LDA predicts that Ti6GeSb (Amm2) ((1,1) superlattice) (remark: doubtful: it includes the strain energy of another functional's geometry) has a formation enthalpy of -0.4 eV/atom. RPA@r2SCAN gives CaAsH (R3m) a formation enthalpy of -0.7 eV/atom. r2SCAN gives HgZn2SeTe2 (C222) a formation enthalpy of -0.4 eV/atom. optB88-vdW predicts that Zr3Sn (P63/mmc) (remark: doubtful: it includes the strain energy of another functional's geometry) has a formation enthalpy of -0.3 eV/atom. LDA predicts that ordered GaP0.5As0.5 (Cm) has a formation enthalpy of -0.3 eV/atom. r2SCAN predicts that a freestanding sheet of SnAt2 (remark: doubtful: it includes the strain energy of another functional's geometry) has a formation enthalpy of -0.7 eV/atom. vdW-DF3-opt1 predicts that Sc3BiSbTe (P2/m) ((1,1) superlattice) (remark: doubtful: it includes the strain energy of another functional's geometry) has a formation enthalpy of -1.0 eV/atom. HSE06 gives A15 Nb3Sb a formation enthalpy of -0.4 eV/atom. PBEsol predicts that TaW3 (Immm) has a formation enthalpy of -0.1 eV/atom. GAM gives Ti2CuAl2 (I4mm) a formation enthalpy of -0.3 eV/atom. MS-PBEl gives Cs2MoI6 (P-3m1) (remark: doubtful: it includes the strain energy of another functional's geometry) a formation enthalpy of -0.8 eV/atom. r2SCAN predicts that ordered Ba0.5Ca0.5Ag2 (Pmmm) ((1,1) superlattice) has a formation enthalpy of -0.2 eV/atom.